* CsV3O6(SeO3)2 in P63, (10-10) surface, ending in O over half a plane of O, half a plane of O and CsVSe: r2SCAN meta-GGA surface formation energy 0.43 J/m²
* double perovskite Sr$_{2}$InTaO$_{6}$, (10$\bar{1}$) facet, O termination above O and O: r2SCAN meta-GGA surface formation energy 1.35 J/m²
* GdScO3 in P63/mmc, (10-11) surface, ending in half a plane of Gd over 2 O: r2SCAN meta-GGA surface formation energy 1.26 J/m²
* TlBiTe$_{2}$ in R$\bar{3}$m, no. 166, (10$\bar{1}$4) facet, Te termination above TlBi: r²SCAN+rVV10 surface formation energy 0.34 J/m²